Simulation summary

Si0.5Ge0.5(100), with OH on each dimer's Si and H on its Ge, on alternate sides of the row, band of the bend of GeH bonded to Ge and two Si (the lower in wavenumber of 2 such; one mode per cell) at the reacting site after the step O-H* + MoO2Cl2 → O-MoO2Cl* + HCl, 1.2 nm² cell / rev-vdW-DF2 (remark: not checked against measurements; one random arrangement of the alloy; the product may have lower forms) / IR intensity per cell from the dynamic dipole normal to the surface: 0.0 km/mol
clean Ru(0001), band of the skeletal bend at CH bonded to two C and Ru (the 3rd highest in wavenumber of 3 such; 3 modes per cell) at the reacting site after the step RuCp2 → Ru(C5H5)* + C5H5*, 1.0 nm² cell / rev-vdW-DF2 (remark: not checked against measurements; the product may have lower forms) / IR intensity per cell from the dynamic dipole normal to the surface: 0.1 km/mol
α-cristobalite SiO2(101) with 4.9 single silanols per nm², band of the bend of OH bonded to Si (the higher in wavenumber of 2 such; one mode per cell) at the reacting site after the step Zn-O-H* + Hf(NMe2)4 → Zn-O-Hf(NMe2)3* + HNMe2 (earlier: ZnMe2 binds at O-H and loses Me as CH4, then H2O replaces the grafted group's Me with OH, releasing CH4), 1.6 nm² cell / DFT-PBEsol (remark: not checked against measurements; the product may have lower forms; rough, from few k-points) / absolute IR intensity A per cell (E ∥ surface, both directions summed): 38 km/mol
amorphous InGaZnO4 surface carrying 6.9 × 10¹⁴ OH/cm², band of the O-H stretch of OH bonded to Ga (the lower in wavenumber of 2 such; one mode per cell) at the reacting site after the step O-GaMe2* + H2O → O-GaMe(OH)* + CH4 (earlier: GaMe3 binds at O-H and loses Me as CH4), 1.2 nm² cell / DFT-PBEsol (remark: not checked against measurements; one small patch, and a learned potential made the glass; the product may have lower forms; rough, from few k-points) / absolute IR intensity A per cell (E ∥ surface, both directions summed): 83 km/mol
adsorbate-free Si(001)-(2x1), band of the antisymmetric deformation of SnH3 bonded to Ge (2 modes per cell) at the reacting site after the step SnH4(g) → SnH3* + H* (at neighbouring atoms of two dimers in one row (bare Ge and bare Ge)), 2.4 nm² cell / rev-vdW-DF2 (remark: not checked against measurements; the product may have lower forms) / IR intensity per cell from the dynamic dipole normal to the surface: 2.7 km/mol
β-Si3N4(0001) with 6.0 NH2 and 6.0 NH per nm², band of the antisymmetric Si-N stretch of N bonded to Hf and two Si (one mode per cell) at the reacting site after the step N-H* + HfBr4 → N-HfBr3* + HBr, 1.5 nm² cell / r2SCAN+rVV10 (remark: not checked against measurements; the product may have lower forms) / IR intensity per cell from the dynamic dipole normal to the surface: 51 km/mol
clean Mo(110), band of the bend of CH bonded to two C and Mo (mixed with the bend of CH bonded to two C and two Mo; the 3rd highest in wavenumber of 6 such; 2 modes per cell) at the reacting site after the step aniline → NHPh* + H* (aniline dissociates at a bond to H), 1.1 nm² cell / r2SCAN+rVV10 (remark: not checked against measurements; the product may have lower forms) / IR intensity per cell from the dynamic dipole normal to the surface: 0.2 km/mol
hydroxylated m-HfO2(-111) surface (OH coverage: 2.3 nm⁻² terminal, 2.3 nm⁻² bridging), band of the symmetric Ru-C stretch of CH bonded to two C and Ru (one mode per cell) at the reacting site after the step O-H* + RuCp2 → O-Ru(C5H5)* + CpH, 1.3 nm² cell / DFT-PBEsol (remark: not checked against measurements; the product may have lower forms; rough, from few k-points) / absolute IR intensity A per cell (E ∥ surface, both directions summed): 220 km/mol
hydroxyl-covered α-Al2O3(1-102) with terminal OH at 4.1/nm² and bridge-bonded OH at 4.1/nm², band of the rock of CH3 bonded to Si (mixed with the antisymmetric Si-C stretch of CH3 bonded to Si; the 2nd highest in wavenumber of 3 such; 2 modes per cell) at the reacting site after the step O-H* + SiMe3(NMe2) → O-SiMe3* + HNMe2, 1.2 nm² cell / DFT-PBEsol (remark: not checked against measurements; the product may have lower forms) / IR intensity per cell from the dynamic dipole normal to the surface: 2.8 km/mol
Ir(111)-(2×2)-O (fcc hollow, 1/4 ML), band of the C-H stretch of CH bonded to two C and Ru (the higher in wavenumber of 2 such; 8 modes per cell) at the reacting site after the step RuCp2 → C10H9Ru* + H* (RuCp2 dissociates at a C-H bond of a ring), 1.0 nm² cell / rev-vdW-DF2 (remark: not checked against measurements; the product may have lower forms) / IR intensity per cell from the dynamic dipole normal to the surface: 11 km/mol